Computed values

When Mg2HgSn [Fm-3m, No. 225] is calculated with vdW-DF2, the min. optical phonon freq. at Γ (imag. as negative) is 56.45 cm⁻¹.
We ran PBEsol on ScTaN2O [Ima2] and found that its conduction-band effective mass is 0.39 mₑ.
When BaMgZn2Al2 [P-3m1, No. 164] is calculated with PBEsol+D3(BJ), the density of states N(E) averaged over approximately EF ± 0.2 eV is 0.425 states/eV per atom.
We ran PET-OMAD-S+D3(BJ) (machine-learned potential) on Ag4TiTe4 [I-42m, No. 121] and found that its formation energy per atom is -0.09 eV atom⁻¹.
When A15 Fe [Pm-3n] (+2.4% biaxial strain in the (001) plane) is calculated with PBEsol+DMFT, the highest long-lived on-site d-electron moment in the paramagnetic (PM) phase is 2.032 μB and the highest instantaneous on-site magnetic moment of the d electrons is 2.503 μB.
When BaNa2La [P4/mmm, No. 123] is calculated with PET-OMAD-S (machine-learned potential) (remark: without LO-TO splitting), the top zone-centre optical mode is 131 cm⁻¹.
We ran r2SCAN on ZrNbGa4 [F-43m, No. 216] and found that its formation energy per atom is -0.37 eV atom⁻¹.
When CaSc3N [Pm-3m, No. 221] is calculated with HSE06 (remark: without LO-TO splitting), the top zone-centre optical mode is 303 cm⁻¹.
We ran rev-vdW-DF2 on ZrIrCoAl [F-43m, No. 216] and found that its formation energy per atom is -0.75 eV atom⁻¹.
When yttrium orthoniobate (YNbO4) [F-43m, No. 216] is calculated with PBEsol, the Hill-averaged shear modulus GH is 9.28 GPa, the polycrystalline Young's modulus (Hill) is 26.61 GPa, the C11 is 75.14 GPa, the C12 is 62.68 GPa and the C44 is 12.12 GPa.
We ran HSE06 on cadmium diarsenate (Cd2As2O7) [C2/c, No. 15] (remark: doubtful) and found that its frequency of the highest optical mode at Γ in the computed cell is 981.0 cm⁻¹.
We ran PET-MAD-S 1.6+D3(BJ) (machine-learned potential) on 1T-HfSe2 [P-3m1] (+0.8% uniaxial strain along [1-100]) and found that its strain energy Es is 0.509 meV per atom and its uniaxial stress (tension positive) is 0.843 GPa.
We ran HSE06 on palladium diphosphide (PdP2) [C2/c, No. 15] and found that its theoretical direct band gap is 1.390 eV.
When orthorhombic LaYO3 [Pnma] is calculated with r2SCAN+D3(BJ)-ATM, the direction-averaged optical dielectric constant is 4.247 and the polarization-averaged long-wavelength refractive index is 2.061.
We ran r2SCAN on Cd2Hg4SOTe4 [C2, No. 5] (remark: without LO-TO splitting) and found that its top zone-centre optical mode is 390 cm⁻¹.
We ran DD-PBE0 on 15R-carborundum ((11-20) biaxial strain, ε = +1.6%) and found that its theoretical direct band gap is 4.187 eV. In the lab, unstrained SiC (3C, F-43m) shows a smallest direct gap of 6.0 eV (298 K).